{"formula": "MgS", "sg": "R3m, no. 160", "expt.": "MgS (NaCl type, Fm-3m): zone-centre LO phonon 430 cm⁻¹", "xc": "r²SCAN", "frequency of the highest phonon mode [cm^-1]": 434, "highest zone-center longitudinal optical phonon frequency [cm^-1]": 434, "phonon band center [cm^-1]": 249, "Debye temp. (from avg. phonon frequency) [K]": 478, "max. phononic bandgap width [cm^-1]": 15, "energy of zero-point lattice vibrations [meV atom⁻¹]": 46.3}
{"formula": "Na3Gd(CO3)3", "sg": "Ama2", "xc": "r²SCAN", "frequency of the highest phonon mode [cm^-1]": 1600, "highest zone-center longitudinal optical phonon frequency [cm^-1]": 1600, "phonon band center [cm^-1]": 514, "Debye temp. (from avg. phonon frequency) [K]": 985, "max. phononic bandgap width [cm^-1]": 319, "energy of zero-point lattice vibrations [meV atom⁻¹]": 95.5}